Simulation summary

- MgTi4N5 (I4/m): DFT-r2SCAN volumetric mass density 5.00 g/cm^3, decomposition energy (negative if stable) -2 meV/atom, E_coh 6.25 eV atom⁻¹, density of states at the Fermi energy 0.26 per eV per atom
- Nb4N5 (I4/m): r2SCAN, harmonic r²SCAN maximum phonon frequency ω_max 678 cm⁻¹, lowest wavenumber of the cell-doubling phonons calculated with r2SCAN (negative if imaginary) 95 cm⁻¹, first phonon band gap edge ratio from r2SCAN (upper/lower, 1 when there is no gap) 1.19, r2SCAN harmonic volumetric specific heat at 298 K 2.748 MJ/(m³·K)